Computed values

According to HSE, nickel(II) pyrophosphate (C2/c, #15) has a Heyd–Scuseria–Ernzerhof (HSE06) bulk modulus B of 97 GPa, a shear modulus (HSE06) of 55 GPa and a HSE06 Young's modulus of 140 GPa. At the r2SCAN+rVV10 level, SnRuSi2As5 (P21/c, #14) shows a cell volume per atom of 20.6 Å^3/atom. According to r2SCAN+rVV10, V2OS3 (Pm) (remark: the magnetic order is undecided) has a net magnetic moment μ of 0.00 Bohr magnetons per atom. According to r2SCAN+rVV10, Sc2Mg2Se5 (P2/m, #10) has a cell volume per atom of 22.3 Å^3/atom.